Al(C2H5)3 on the Al/Rh-terminated (110) surface of RhAl at an initial CH2CHCH2 coverage of 3.0 nm⁻², 1.01 nm² surface supercell
functional: rev-vdW-DF2
remark: it may split as it lands
shortest interfacial Al–Rh bond, adsorbate Al to surface Rh: 2.88 Å
largest Al-C bond length inside the adsorbate: 2.03 Å
longest intra-adsorbate C-C bond length: 1.54 Å